DFT results

Mg3MoN4 [P63mc, #186] by DFT (r2SCAN) -> K0 128 GPa
ordered GeSe0.5S0.5 [Pmc21, #26] by rev-vdW-DF2 -> formation energy -0.29 eV per atom
Bi2Pd3S6 [C2/m, #12] by the learned potential PET-MAD, at its own relaxed structure and not DFT's -> V0 (MLIP-relaxed structure) 21.26 Å^3/atom, ML-potential energy of formation for structures optimised with the same potential -0.391 eV per atom, ΔE_MLIP vs. competing phases (all phases MLIP-relaxed) 63 meV/atom
SrSi8 [P-3m1, #164] by DFT (r2SCAN) -> K0 80 GPa
Co5Si3 [P63/mcm, #193], double counting: fixed, bands: pbesol, kelvin: 600 by PBEsol+DMFT at 600 K with a fixed double counting, paramagnetic -> Eg (DMFT, paramagnetic) 0.0 eV, DMFT quasiparticle mass enhancement m*/mb 1.65, γ_DMFT per f.u. 46.4 mJ/(mol K²), largest long-time local moment (z component, paramagnetic DMFT) 0.37 Bohr magnetons, largest single-axis instantaneous local moment from dynamical mean-field theory 1.41 Bohr magnetons
NiSbAs [Cc, #9] by hybrid DFT (HSE06) -> computed smallest direct gap 1.11 eV, computed band gap in the presence of spin-orbit coupling 0.78 eV
FeIr [Pm-3m, #221] by DFT (r2SCAN) -> modulus of elasticity in shear 96 GPa, Young's modulus (Y) 255 GPa
Na4MnO4 [P-1, #2], element: Na by r²SCAN+U -> binding energy of the most weakly bound Na atom 1.98 eV, Na extraction potential at the weakest-binding occupied site 1.98 V, decrease in cell volume on removing the least strongly bound Na atom -2.0 Å^3, ΔM_tot of the cell on removal of one Na atom -1 Bohr magnetons
ordered Ga0.6Al0.4N [Cmc21, #36] by DFT (r2SCAN) -> formation energy -1.04 eV per atom
CuZnGaS3 [P21, #4] by hybrid DFT (HSE06) -> computed bandgap 2.48 eV
LuScAl2O6 [Pmc21, #26] by DFT (r2SCAN) -> D_calc 6.39 g/cc, decomposition energy (negative if stable) 31 meV/atom, energy of cohesion 6.84 eV per atom
FeF3 [I-4] by r²SCAN+U -> net spin moment 0.00 μB/atom